r²SCAN+rVV10 predicts that BaPd$_3$As$_2$Te$_2$ [R$\bar{3}$m, #166] has a heat of formation of -0.65 eV per atom.
PBEsol gives double perovskite Ba2CoWO6 a frontier d-band width W of 1.81 eV, a magnitude of the largest tight-binding hopping matrix element of the frontier d bands of 0.126 eV and an energy spread of the frontier d-orbital levels of 0.90 eV.